Compound	System	Theory	Shortest bond from adsorbate O to surface Ti [Å]
SO2 adsorbed on bare TiN(100)	coverage 0.86 per nm², intact	vdW-DF2	2.04